Calculations on the etch step (*Si)SiF3 → *SiF + SiF2(g) (SiF2 leaving; once the site has reacted with 2 F2) on Si(111) covered by 1 ML F (one per top Si atom) (1.15 nm² supercell) with rev-vdW-DF2//r²SCAN+rVV10 (remark: r2SCAN+rVV10 missed its lab check on barriers; an adsorbed atom starts beneath the surface; the saddle may be that of another motion) yield an activation barrier of 1.69 eV, a barrier for the reverse step, starting from the adsorbed products of 0.50 eV and an overall activation barrier including product desorption (maximum energy increase from any state to a subsequent one) of 1.69 eV.

With r²SCAN+rVV10, we obtain for the etch step (*O)2SiF2 + COF2(g) → (*O)SiF3 + *OCOF (COF2 breaking the Si-O back bond; once the site has reacted with 1 HF) on (101)-oriented α-cristobalite SiO2 with 4.9 single surface silanol groups per square nanometer (cell area 1.63 nm²) (remark: this method missed its lab check on barriers) an energy barrier from the adsorbed reactants to the transition state of 1.95 eV, an energy of the transition state with respect to the infinitely separated reactants of 1.49 eV and a reverse activation barrier of 1.78 eV.

Calculations on the reaction BuCHCH2 → C6H11* + H* (by C-H scission, with the H going to the surface's N; BuCHCH2 = 1-hexene) on bare TiN(100) surface (surface cell area 1.16 nm²) with optB88-vdW//r²SCAN+rVV10 (remark: r2SCAN+rVV10 missed its lab check on barriers; crowded by its periodic images) yield an Ea from the adsorbed state of 1.23 eV.

Calculations on the reaction Cl* + H* → HCl(g) (recombinative desorption; both atoms leave one Ge atom) with both atoms from the first of two neighbouring top atoms that aren't dimerised (GeH-Cl and GeH-H) on 2×1-reconstructed Si(001) with a single atomic layer of Ge at the surface, otherwise H-saturated (2.36 nm² supercell) with rev-vdW-DF2//r²SCAN+rVV10 (remark: r2SCAN+rVV10 missed its lab check on barriers) yield an activation barrier of 1.63 eV and a ΔE‡_rev (adsorbed products) of 0.63 eV.

Calculations on the reaction SiH4(g) + H* → SiH3* + H2(g) (exchange with a surface group; the molecule's Si atom gives one of its own H atoms to the leaving group, and takes the surface's) at a surface C atom at a step's edge on H-covered (0001) surface of the 4H polytype of SiC, with bilayer steps (2.62 nm² supercell) with r²SCAN+rVV10 (remark: not checked against measurements; a higher saddle may lie on the way; the saddle covers only a later part of the step) yield an activation barrier from the adsorbed state of 3.28 eV, an ETS − E(separated reactants) of 3.09 eV, a ΔE‡_rev (adsorbed products) of 2.73 eV and an effective energy barrier including the desorption step (largest climb from any state to any later state) of 3.28 eV.

Calculations on the reaction O-AlMe(OiPr)* + H2O → O-Al(OH)(OiPr)* + CH4 (co-reactant's ligand exchange; following O-H* + AlMe2(OiPr) → O-AlMe(OiPr)* + CH4; the grafted Al is bonded to one O and one OH of the surface) on hydroxylated (0001) surface of α-Al2O3 with a bridging OH density of 15.3 nm⁻² (1.37 nm² supercell) with HSE06-D3(BJ)//r²SCAN+rVV10 (remark: r2SCAN+rVV10 missed its lab check on barriers) yield an activation barrier from the adsorbed state of 0.82 eV, an ETS − E(separated reactants) of 0.05 eV and a ΔE‡_rev (adsorbed products) of 1.75 eV.

With RPBE//r²SCAN+rVV10, we obtain for the reaction O-SiMe2(NMe2)* + H2O → O-SiMe2(OH)* + HNMe2 (co-reactant's ligand exchange; following O-H* + SiMe2(NMe2)2 → O-SiMe2(NMe2)* + HNMe2; the grafted Si is bonded to one O of the surface) on hydroxylated monoclinic HfO2(-111) with 2.3 terminal and 2.3 bridging OH/nm² (1.31 nm² supercell) (remark: r2SCAN+rVV10 missed its lab check on barriers; a higher saddle may lie on the way; the barrier may be largely the molecule's release from another site) an activation barrier from the adsorbed state of 1.59 eV, an ETS − E(separated reactants) of 0.99 eV and a ΔE‡_rev (adsorbed products) of 2.11 eV.

With RPBE//r²SCAN+rVV10, we obtain for the reaction Ge (adatom) + Si (top layer) → Ge (top layer) + Si (adatom) (an adatom's exchange into the top layer) on clean Si0.75Ge0.25(001)-(2×1) surface, pseudomorphically strained to Si (−1.0% strain) (2.36 nm² supercell) (remark: not checked against measurements; a spin crossing wasn't calculated; one random arrangement of the alloy) an activation barrier of 1.23 eV and a barrier for the reverse reaction of 0.91 eV.